Simulation summary

Crystal	System	Functional	Remark	Result
low-density amorphous InGaZnO4 (5.24 g/cm³)	Ga atom (bonded to 5 O; to 4 O without the defect; 2.84 Å from the defect) at an O vacancy (charge +2; the missing O was bonded to 1 In, 1 Ga and 1 Zn; nearest metals In at 2.2 Å, Zn at 2.2 Å, Ga at 2.8 Å, Zn at 3.1 Å and In at 3.5 Å)	HSE06 on r2SCAN geometries	such values missed their lab check; a learned potential made the glass; includes a lasting rearrangement of the glass	gallium-71 quadrupolar coupling C_Q -21.3 MHz
amorphous In-Ga-Zn oxide (In:Ga:Zn = 3:1:1)	Ga atom (neighbours O at 1.87, 1.90, 1.92 and 2.02 Å; H at 1.67 Å; nearest metal Zn at 2.92 Å; 1.68 Å from the defect) at an O vacancy holding one H (charge +1; as H on metal; the missing O was bonded to 3 In and 1 Ga; nearest metals Ga at 1.7 Å, In at 2.3 Å, In at 2.6 Å, In at 2.7 Å and In at 3.3 Å)	LAK on r2SCAN geometries	such values missed their lab check; a learned potential made the glass	gallium-71 quadrupolar coupling C_Q 6.8 MHz; EFG asymmetry parameter η 0.50